First-principles data

Calculations on a substitutional rhenium impurity at the lead site (RePb) in Pb2ZrTiO6 in R3m, rhombohedral (at the 3a Wyckoff position with 9 O nearest neighbours, average distance 2.77 Å) with DD-RSH-CAM (remark: this charge state isn't settled) yield a shortest Re–O bond length, q = -1 of 2.02 Å, a distance of the Re atom from the lattice site, charge -1 of 1.45 Å, a shortest Re–O bond length, q = -3 of 2.11 Å and a distance of the Re atom from the lattice site, charge -3 of 1.58 Å.
With DD-RSH-CAM, we obtain for Re on Nb's site in B-Nb2O5 in C2/c (remark: this charge state isn't settled) a shortest Re–O bond length, q = +2 of 1.70 Å, a distance of the Re atom from the lattice site, charge +2 of 0.10 Å, a shortest Re–O bond length, q = +1 of 1.69 Å, a distance of the Re atom from the lattice site, charge +1 of 0.10 Å, a shortest Re–O bond length, q = 0 of 1.77 Å and a distance of the Re atom from the lattice site, charge 0 of 0.13 Å.